When a Si vacancy with added 3 H (charge 0; spin moment 1 μB; 3.1 Å into the 4H-SiC from the interface at the Si face (0001) of 4H-SiC; nearest its centre are H at 1.0 Å, H at 1.0 Å and H at 1.1 Å) in a stack of 4H-SiC with SiO2 films on its polar faces is calculated with PBEsol on HSE06 geometries (remark: atoms' shifts narrowly missed their lab check; one small model of the interface), the initial-state C 1s binding-energy shift caused by the defect (mean over 2 atoms 2.0 Å from the defect's centre) is -0.27 eV, the initial-state C 1s binding-energy shift caused by the defect (one atom 2.1 Å from the defect's centre) is -0.25 eV, the initial-state C 1s binding-energy shift caused by the defect (one atom 2.3 Å from the defect's centre) is 0.33 eV, the initial-state Si 2p binding-energy shift caused by the defect (one atom 2.9 Å from the defect's centre) is -0.04 eV, the initial-state Si 2p binding-energy shift caused by the defect (mean over 2 atoms 3.0 Å from the defect's centre) is -0.07 eV and the initial-state Si 2p binding-energy shift caused by the defect (mean over 3 atoms 3.1 Å from the defect's centre) is -0.08 eV.